* intermediate of the gas-phase ligand exchange Rh(acac)(cod) + AlH(CH3)2 → RhH(cod) + Al(acac)(CH3)2, singlet, with both the old and the new bonds; acac: acetylacetonate, cod: 1,5-cyclooctadiene: ωB97X-D3(BJ) Al-O internuclear distance for the bond formed in going from reactants to products 1.83 Å, Al-O MBO (bond formed on reaction) 0.69